DFT (PBEsol) run on MgSc4PtCu2 in R-3m finished: density of electronic states g(E) within roughly 0.4 eV on either side of the Fermi level = 0.802 states/eV per atom